Within ωB97M-V//ωB97X-D3(BJ), the gas-phase dissociation SeO2F⁺ (rearranged) → SeO2⁺ + F (remark: not checked against measurements) is found to have an E_diss at 0 K of 2.72 eV.
SeO2⁺ formation via neutral loss of OH from SeO2(OH)⁺ in the gas phase was studied in ωB97M-V//ωB97X-D3(BJ) (remark: not checked against measurements), where its E_diss at 0 K equals 2.18 eV.
Cl⁻ formation from gas-phase SiCl3⁻ by neutral loss of SiCl2 was studied in ωB97M-V//ωB97X-D3(BJ) (remark: not checked against measurements), where its E_diss at 0 K equals 2.14 eV.
Within ωB97M-V//ωB97X-D3(BJ), removal of one neutral CHCl fragment from the free C2HCl3⁻ ion to leave CCl2⁻ (parent molecule: trichloroethylene) (remark: not checked against measurements; a ground state's spin is unsure) is found to have an E_diss at 0 K of 4.59 eV.
Within ωB97M-V//ωB97X-D3(BJ), the gas-phase dissociation BMe(NH2)⁺ → BMe⁺ + NH2 (remark: not checked against measurements) is found to have an E_diss at 0 K of 7.36 eV.
Within ωB97M-V//ωB97X-D3(BJ), Cl⁻ formation from gas-phase WCl4⁻ by neutral loss of WCl3 (remark: not checked against measurements) is found to have an E_diss at 0 K of 2.51 eV.
the gas-phase reaction GeF(NH2)3⁻ → GeF(NH2)2 + NH2⁻ was studied in ωB97M-V//ωB97X-D3(BJ) (remark: not checked against measurements; the ion is at best metastable), where its E_diss at 0 K equals 2.66 eV.
the gas-phase dissociation Nb(NtBu)Cl3⁻ → Nb(NtBu)Cl2⁻ + Cl was studied in ωB97M-V//ωB97X-D3(BJ) (remark: not checked against measurements; a ground state's spin is unsure), where its E_diss at 0 K equals 4.60 eV.
Within ωB97M-V//ωB97X-D3(BJ), the reaction SiOBr⁺(g) → SiBr(g) + O⁺(g) (remark: not checked against measurements) is found to have an E_diss at 0 K of 10.30 eV.
the gas-phase dissociation Si(NMe2)2(OEt)⁺ → Si(NMe2)2⁺ + OEt was studied in ωB97M-V//ωB97X-D3(BJ) (remark: not checked against measurements; a structure keeps a stray imaginary mode), where its E_diss at 0 K equals 5.18 eV.
the gas-phase dissociation BMe2(SiCl3)⁺ → BMe2 + SiCl3⁺ was studied in ωB97M-V//ωB97X-D3(BJ) (remark: not checked against measurements), where its E_diss at 0 K equals 2.50 eV.
the reaction InBr3(CO)⁺(g) → InBr3(g) + CO⁺(g) was studied in ωB97M-V//ωB97X-D3(BJ) (remark: not checked against measurements), where its E_diss at 0 K equals 4.64 eV.